DFT results

Crystal, System, Method, Remark, Result
monoclinic HfO2, "Rh_i center, charge 0, spin 1/2, about C1 symmetry, nucleus: O with 3 Hf at 2.09 to 2.15 Å and 1 Rh at 2.17 Å, 2.17 Å from the atom with the most spin", r2SCAN on HSE06 geometries, this charge is never the stable one; in a test radical the isotropic part was over 25% off the all-electron value, Fermi contact hyperfine coupling a_iso of ¹⁷O -34.6 MHz; A_dip(¹⁷O) (A∥ = A_iso + 2A_dip) -9.53 MHz
m-ZrO2, "C_O–Ti_Zr center, charge -1, spin 1/2, on the O site with 4 Zr at a mean 2.21 Å, about C1 symmetry, nucleus: O with 3 Zr at 2.12 to 2.21 Å and 1 Ti at 2.32 Å, 2.57 Å from the atom with the most spin", PBEsol on HSE06 geometries, this charge is never the stable one, Fermi contact hyperfine coupling a_iso of ¹⁷O -17.8 MHz; A_dip(¹⁷O) (A∥ = A_iso + 2A_dip) -10.2 MHz; e²qQ/h for ¹⁷O -1.46 MHz; local spin population from Voronoi analysis 0.067 electrons
α-Al2O3, "Hf_Al–La_Al center, charge 0, spin 1/2, about C3 symmetry, nucleus: O with 4 Al at 1.85 to 1.99 Å, 3.49 Å from the atom with the most spin, mean of 3 alike", DD-PBE0 on HSE06 geometries, -, Fermi contact hyperfine coupling a_iso of ¹⁷O -1.39 MHz; A_dip(¹⁷O) (A∥ = A_iso + 2A_dip) -0.36 MHz; e²qQ/h for ¹⁷O 2.27 MHz; local spin population from Voronoi analysis 0.005 electrons